First-principles data

Within BLYP, In3SiCN3 in Pm is found to have a m_h* (harmonic average over directions) of 0.337 m_e.

Within LDA, ZrHf2S2Se4 in C2 is found to have a m_h* (harmonic average over directions) of 0.553 m_e.

Ra2AsI in R-3m was studied in rev-vdW-DF2 (remark: doubtful), where its m_h* (harmonic average over directions) equals 1.176 m_e.

HfPdGe in F-43m was studied in PBEsol, where its m_h* (harmonic average over directions) equals 0.447 m_e, its isotropic shear modulus μ (Hill approximation) equals 60.05 GPa, its Hill-averaged Young's modulus equals 159.1 GPa, its single-crystal elastic constant C11 equals 203.2 GPa and its single-crystal elastic constant C12 equals 125.0 GPa.

Within MGGAC, InAsS3Se in P1 is found to have a m_h* (harmonic average over directions) of 1.013 m_e.

CaAg2SiTe4 in I-42m was studied in EV93, where its m_h* (harmonic average over directions) equals 0.488 m_e.

Ca2MgSe3 in P-3m1 was studied in r²SCAN, where its m_h* (harmonic average over directions) equals 0.448 m_e, its isotropic shear modulus μ (Hill approximation) equals 36.07 GPa, its Hill-averaged Young's modulus equals 89.18 GPa, its single-crystal elastic constant C11 equals 100.9 GPa and its single-crystal elastic constant C12 equals 33.45 GPa.

Li4OBrI in I4mm was studied in MGGAC, where its m_h* (harmonic average over directions) equals 2.409 m_e.

BaSr2CaO4 in Cmmm was studied in r²SCAN (remark: doubtful), where its m_h* (harmonic average over directions) equals 1.101 m_e.

Pb3SrNb2O9 in P-3m1 was studied in PBEsol (remark: doubtful), where its m_h* (harmonic average over directions) equals 0.613 m_e.

Within PBEsol, Ba4Cu2AsP in P2/m (remark: doubtful: two programs disagree under PBEsol) is found to have a m_h* (harmonic average over directions) of 1.452 m_e.

Within TASK, AlInGa4PAs5 in Pmm2 is found to have a m_h* (harmonic average over directions) of 0.188 m_e.